Computed values

formula  space group  case  functional  remark  result
In-Ga-Zn oxide (amorphous, 3:2:1 metal atomic ratio)  -  O atom (bonded to 1 In, 2 Ga and 1 Zn; to 1 In, 1 Ga and 1 Zn without the defect; 2.75 Å from the defect) at interstitial H (charge -1; as H on metal; nearest metals In at 1.8 Å, In at 2.2 Å, Ga at 3.0 Å, Zn at 3.6 Å and In at 3.7 Å)  HSE06 on r2SCAN geometries  such values missed their lab check; a learned potential made the glass; usually not the lowest form at this charge; includes a lasting rearrangement of the glass  NQCC C_Q for ¹⁷O 3.49 MHz
monoclinic P21/c HfO₂ with 12.5% cation-site Eu doping and 3.12% of O sites vacant for charge compensation  -  cell and ions relaxed to zero stress, single Hf₂₈Eu₄O₆₂ SQS cell  r2SCAN+rVV10  -  mean net Bader charge of Eu 2.21 e
three-N-backbonded Ga dangling bond plus SH near the interface between Si₃N₄ and the polar faces of GaN  -  0.6 Å from the Si₃N₄/Ga-face GaN(0001) interface (interface 1), on the GaN side  r²SCAN  one site in one model; the site was built around H, so may be tight; a lower structure may be missing; not checked against measurements  passivation reaction energy (negative if exothermic) exchanging atoms with orthorhombic S8 and H2 molecules (Fermi level at mid-gap of GaN) 0.76 eV; H₂S-based passivation reaction energy with 1/2 H₂ by-product (negative if exothermic), Fermi energy at mid-gap of GaN 1.04 eV
luzonite Ga3AlAs4  P-43m  Re on Al's site, an ordered alloy  DD-RSH-CAM  spin-orbit coupling matters here, and is left out; less sure for a partly filled d or f shell; a charge may not be stable  (2+/+) charge transition level above the VBM 0.06 eV; (2+/+) charge transition level below the CBM 1.83 eV